With r2SCAN+rVV10, we obtain for a surface Si atom (bonded to 3 N, and to N of the adsorbate; 0.4 Å below the adsorbate-free surface's top heavy atom) beside intact adsorbed NF3 on clean β-Si₃N₄(0001) slab (surface coverage 0.67 nm⁻²) (remark: the surface is metastable, as it has a lower form; at best metastable, as a reacted form is lower) a shortest bond length Si-N of 1.60 Å, a longest bond length Si-N of 1.76 Å and a bond length Si-N (to the adsorbate) of 2.16 Å.
Calculations on a Si atom (bonded to 2 N and 2 C, and to O of the surface) of intact adsorbed SiMe2(NMe2)2 on hydroxylated wz-ZnO(0001) (5.6 μ-OH nm⁻²) (surface coverage 0.92 nm⁻²) with r2SCAN+rVV10 (remark: the slab has an unscreened polarization field; a bond of the surface opens) yield a shortest bond length Si-N of 1.88 Å, a longest bond length Si-N of 1.89 Å, a shortest bond length Si-C of 1.92 Å, a longest bond length Si-C of 1.95 Å, a bond length Si-O (to the surface) of 1.85 Å and a height above the adsorbate-free surface's top heavy atom of 1.7 Å.